Simulation summary

Formula	Symmetry	Method	ΔHf [eV per atom]
PbGe4SiN8	R3m	PET-OMat-S (machine-learned potential)	0.18